{"compound": "MgO", "space_group": "Fm-3m", "system": "Vac_{Mg}-Vac_{O} pair, charge +1, spin 1/2, about C4v symmetry, nucleus: Mg with 6 O at 2.06 to 2.15 Å, 2.15 Å from the atom with the most spin, mean of 4 alike", "method": "HSE06 hybrid DFT", "e²qQ/h for ²⁵Mg [MHz]": 3.35, "quadrupolar asymmetry parameter η_Q": 0.25, "Voronoi spin population of the atom [electrons]": -0.005, "atomic s spin population ρ_s (PAW sphere) [electrons]": -0.001, "p-orbital spin population in the atom's PAW sphere [electrons]": -0.001, "N_d↑ − N_d↓ in the atom's PAW sphere [electrons]": -0.001}
{"compound": "dried amorphous SiO2 surface with strained, exposed Si and a free OH density of 1.4 nm⁻²", "system": "Si atom (in Cl3Si; bonded to 3 Cl, and to O of the surface) of reacted SiHCl3 (split into Cl3Si (on O) and H (on Si)), θ = 0.69 nm⁻²", "method": "r2SCAN ΔSCF on r2SCAN+rVV10 geometries", "remark": "its lab check passed, but had no case like this; one small patch, and a learned potential made the glass; the surface is metastable, as it has a lower form; other products may be lower", "Si 2p3/2 XPS binding energy referred to the vacuum level of the surface before adsorption and calibrated to a single measured peak [eV]": 109.32, "binding energy offset of the silicon 2p3/2 photoemission peak from the substrate's own peak [eV]": 0.51, "Si 2p3/2 initial-state shift vs. the substrate line [eV]": 0.72, "final-state contribution to the Si 2p3/2 core-level shift relative to the substrate peak [eV]": -0.21}
{"compound": "amorphous silicon oxycarbide with 9% C and no H (modelled as Si42C10O64)", "system": "one Cl2 molecule, at one cell's bottleneck, in a ring of 7 Si and 7 O atoms, centred 2.24 Å from the nearest atom of the undisturbed glass, closest contact Cl to O 2.63 Å", "method": "rev-vdW-DF2 on r2SCAN+rVV10 geometries", "remark": "not checked against measurements; the glass is a bond-switching model; for the intact gas, which may also react with the glass", "percolation barrier for permeation through the glass, measured from the free gas [eV]": 1.88, "E_a for diffusion (highest transition state on the easiest route through the glass vs. the most stable site) [eV]": 2.50}
{"compound": "c-BP", "system": "Cl_{P}", "method": "HSE06 hybrid DFT", "ZPL energy for electron capture by the +2 charge state [eV]": 1.21}
{"compound": "H-covered 4H-SiC(000-1) with bilayer steps", "system": "reaction SiH2(g) + H* → SiH3* (insertion in a surface bond) at a surface Si atom at a step's edge, 2.62 nm² cell", "method": "r2SCAN+rVV10", "remark": "not checked against measurements; a structure isn't fully relaxed", "ΔE_ads before reaction (negative if bound) [eV]": -1.17, "product energy referenced to the separated reactants [eV]": -2.60}
{"compound": "ordered Hf0.5Zr0.5O2", "space_group": "Pc", "system": "Vac_{O}-Vac_{Zr} pair, polar orthorhombic phase, Hf and Zr in alternate (001) planes, charge -1, spin 1/2, on the O site with 1 Hf and 2 Zr at a mean 2.11 Å, about C1 symmetry, nucleus: O with 2 Zr at 2.07 to 2.15 Å, 1 Hf at 2.19 Å and 1 O at 2.21 Å, 2.21 Å from the atom with the most spin", "method": "PBEsol on HSE06 geometries", "remark": "this charge is never the stable one", "¹⁷O A_iso [MHz]": -36.9, "anisotropic ¹⁷O hyperfine coupling constant b (A∥ = a + 2b) [MHz]": -47.7, "¹⁷O quadrupolar coupling constant C_Q [MHz]": -4.29, "Voronoi spin population of the atom [electrons]": 0.306}
{"compound": "N-substituted 2H-WS2 (P63/mmc, 2.08% of S replaced, N_N = 7.7×10²⁰ cm⁻³)", "system": "neutral dopants periodically arranged in the layered bulk, cell fixed to the undoped r2SCAN+rVV10 one, spin-orbit interaction omitted", "method": "TASK on r2SCAN+rVV10 geometries", "remark": "not checked against measurements; one dopant per cell can't show mixed charge states", "free holes per dopant": 1}
{"compound": "two-atom system of uncharged Rb and Ir in free space", "system": "lowest-energy state found, with respect to the isolated atoms", "method": "scalar-relativistic r2SCAN", "remark": "not checked against measurements", "V(r = 0.35 Å) [eV]": 9674.3, "V(r = 0.4 Å) [eV]": 6659.0, "V(r = 0.45 Å) [eV]": 4690.0, "V(r = 0.5 Å) [eV]": 3328.5, "V(r = 0.6 Å) [eV]": 1761.0, "V(r = 0.7 Å) [eV]": 1010.5}
{"compound": "GaN", "space_group": "P63mc", "system": "WZ, (11-22)[-1-123] shear loading, other σ_ij = 0", "method": "r2SCAN meta-GGA", "change in volume when sheared to 1.4% strain [%]": 0.0, "change in volume when sheared to 3.5% strain [%]": 0.0, "change in volume when sheared to 7% strain [%]": -0.1, "change in volume when sheared to 10.5% strain [%]": -0.2, "change in volume when sheared to 14% strain [%]": -0.4, "change in volume when sheared to 17.5% strain [%]": -0.7}
{"compound": "reaction SO2F2(g) → SOF2(g) + O(g)", "method": "B2GP-PLYP-D3(BJ)//ωB97X-D3(BJ)", "remark": "not checked against measurements", "BDE at 0 K [eV]": 4.06}
{"compound": "otherwise H-terminated Si(001)-(2×1)", "system": "reaction Ge2H5* → GeH* + GeH4(g) (elimination from an adsorbed fragment; the group's GeH3 leaves with one of its own H atoms) at the two atoms of one dimer (Si-Ge2H5 and Si-H), A = 2.36 nm² per surface cell", "method": "HSE06-D3(BJ)//r2SCAN+rVV10", "remark": "not checked against measurements; the saddle covers only part of the step", "activation energy from the start of the reaction path [eV]": 1.55, "reverse barrier height with respect to an intermediate [eV]": 0.14, "overall kinetic barrier for reaction and desorption (largest cumulative climb between any state and a later one) [eV]": 1.79}
{"compound": "F⁻-assisted hydrolysis of the Si–N bond in the silicon nitride cluster model Si(NH2)2(OH)-NHSiH3 in aqueous solution", "system": "with 3 extra explicit water molecules and 1 M etchant, via an associative route", "method": "LC-ωPBE-D3(BJ)/SMD//B3LYP-D4", "remark": "this method missed its lab check; in ωB97M-V/SMD it lies below a neighboring minimum, so is no barrier from that side", "relative Gibbs energy of the third transition state (hydrogen transfer, 25 °C, separated reactants = 0) [kJ mol⁻¹]": 51.4, "TS4 Gibbs energy ΔG referenced to the separate reactants at 25 °C (transfer of hydrogen) [kJ mol⁻¹]": 50.8}
{"compound": "ligand redistribution Sn(CH3)4(g) + AlH3(g) → SnH(CH3)3(g) + AlH2(CH3)(g)", "method": "ωB97M-V//ωB97X-D3(BJ)", "Eckart tunneling correction factor for the highest transition state at 100 °C": 1, "Eckart tunneling correction factor for the highest transition state at 200 °C": 1, "Eckart tunneling correction factor for the highest transition state at 300 °C": 1, "Eckart tunneling correction factor for the highest transition state at 400 °C": 1}
{"compound": "amorphous InGaZnO_x (In/Ga/Zn molar ratio 2/1/2)", "system": "O atom (bonded to 2 Ga and 1 Zn; to 1 In and 2 Ga without the defect; 2.82 Å from the defect) at an O vacancy (charge 0; the missing O was bonded to 1 In and 2 Ga; nearest metals Ga at 1.2 Å, In at 1.9 Å, Ga at 2.1 Å, Ga at 3.3 Å and Zn at 3.4 Å)", "method": "r2SCAN meta-GGA", "remark": "not checked against measurements; a learned potential made the glass; it may ionize in a larger cell; with the core hole its sign may differ", "initial-state O 1s core-level binding energy shift relative to the O average in the defect-free film [eV]": -0.30, "initial-state contribution to the O 1s binding energy shift, referenced to the same atom with no defect present [eV]": -0.32}
{"compound": "bare Si(100), with buckled dimers (p(2×2)) versus methylated amorphous SiO2 (a model of SiOCH), with 2.8 Si-CH3 and 1.4 OH per nm²", "system": "initial uptake of SiCl4 with no inhibitor, precursor pressure of 10 Pa", "method": "transition-state theory on HSE06-D3(BJ)//r2SCAN+rVV10 (no better than guessing on published processes)", "remark": "r2SCAN+rVV10 missed its lab check on sticking probabilities; first steps on ideal surfaces, not a film's selectivity; one patch of a glass that a learned potential made; the slab may have a lower form; this approach missed its lab check on selectivity; uptake on bare Si may be too low", "log10 S at 400 °C (S being the uptake rate on bare Si divided by that on SiOCH)": 6.2, "log10 S at 500 °C (S being the uptake rate on bare Si divided by that on SiOCH)": 5.6, "log10 S at 600 °C (S being the uptake rate on bare Si divided by that on SiOCH)": 5.0}
{"compound": "the reaction CH2OH* → HCHO* + H* on Sc/Si-terminated ScSi(010) (axes c < a < b)", "method": "r2SCAN+rVV10//rev-vdW-DF2", "remark": "the same calculation in rev-vdW-DF2 missed its lab check", "E_TS − E_IS, with the adsorbed reactant as initial state [eV]": 0.77}
{"compound": "surface-fluorinated wurtzite ZnO(10-10), θ(F) = 11.9 nm⁻²", "system": "reaction Zn* + F* + H2(g) → ZnH* + HF(g) at a top Zn atom (originally bonded to 4 F and 1 O), surface area of 1.34 nm² per cell", "method": "rev-vdW-DF2//r2SCAN+rVV10", "remark": "not checked against measurements; a state may be metastable; the surface is metastable, as it has a lower form", "reaction energy of the ligand's uptake [eV]": 0.92}
{"compound": "SiCl3CH3/δ-Ni2Si(100) (Ni-terminated, axes b < a < c)", "method": "optB88-vdW//rev-vdW-DF2", "remark": "the same calculation in rev-vdW-DF2 missed its lab check", "chemisorption or physisorption energy (negative if bound) [eV]": -1.09, "formation energy referenced to gas-phase CH4, SiH4, HCl and H2 [eV]": -3.55}
{"compound": "gas-phase ligand exchange between Ir(acac)(CO)2 and SiCl4 forming IrCl(CO)2 and SiCl3OC(CH3)(CHC(CH3)(O))", "system": "acac: acetylacetonate", "method": "ωB97X-D3(BJ)", "r(Ir–O) of the reacting bond in the first reactant [Å]": 2.04, "Mayer bond order of the reacting Ir-O bond in the first reactant": 0.94, "Hirshfeld stockholder charge of the first reactant's iridium atom [e]": 0.09, "Si–Cl interatomic distance for the bond undergoing reaction in the second reactant [Å]": 2.02, "Si-Cl Mayer BO (reacting bond, reactant 2)": 1.25, "Hirshfeld atomic charge q(Si) in the second reactant [e]": 0.34}
{"compound": "amorphous InGaZnO_x (In/Ga/Zn molar ratio 2/3/1)", "system": "O atom (bonded to 2 Ga and 2 Zn; 3.18 Å from the defect) at an O vacancy (charge 0; the missing O was bonded to 1 In and 2 Ga; nearest metals In at 1.4 Å, Ga at 2.0 Å, Ga at 2.5 Å, Zn at 3.5 Å and Ga at 3.5 Å)", "method": "r2SCAN meta-GGA", "remark": "not checked against measurements; a learned potential made the glass; with the core hole its sign may differ", "initial-state O 1s core-level binding energy shift relative to the O average in the defect-free film [eV]": 0.03, "initial-state contribution to the O 1s binding energy shift, referenced to the same atom with no defect present [eV]": -0.06}
{"compound": "m-HfO2", "system": "Si_{Hf}-Vac_{Hf} pair, charge -3, spin 1/2, about C1 symmetry, nucleus: Hf with 7 O at 2.02 to 2.26 Å, 3.65 Å from the atom with the most spin", "method": "PBEsol on HSE06 geometries", "remark": "the isotropic part lacks core polarization", "¹⁷⁷Hf isotropic hyperfine parameter a_iso [MHz]": -2.50, "axial part (A∥ − A_iso)/2 of the ¹⁷⁷Hf hyperfine tensor [MHz]": 0.04}
{"compound": "gas-phase reaction ZnEt2 → ZnEt + Et", "method": "a collision-limit estimate on CCSD(T)//PBE0-D3(BJ)", "remark": "not checked against measurements", "log10 of an upper bound on the high-pressure rate constant in s⁻¹ at 200 °C": -12.7, "log10 of an upper bound on the high-pressure rate constant in s⁻¹ at 300 °C": -7.0, "log10 of an upper bound on the high-pressure rate constant in s⁻¹ at 400 °C": -3.1}
{"compound": "non-crystalline InGaZnO4", "system": "O atom (bonded to 1 In, 1 Ga and 2 Zn; 2.71 Å from the defect) at an O vacancy holding one H (charge +1; as H on metal; the missing O was bonded to 2 In and 2 Zn; nearest metals In at 2.0 Å, Zn at 2.2 Å, Zn at 2.2 Å, In at 2.6 Å and Zn at 3.2 Å)", "method": "HSE06 on r2SCAN geometries", "remark": "such values missed their lab check; a learned potential made the glass", "¹⁷O quadrupole coupling constant (C_Q) [MHz]": -2.78}
{"compound": "gas-phase oxidative addition of H2 to Ru(CO)4 to form RuH2(CO)4", "method": "ωB97X-D3(BJ)", "Hirshfeld stockholder charge of the first reactant's ruthenium atom [e]": 0.13, "d(H–H) of the reacting bond in the second reactant [Å]": 0.76, "Mayer bond order for the H-H bond of the second reactant that undergoes reaction": 1.00}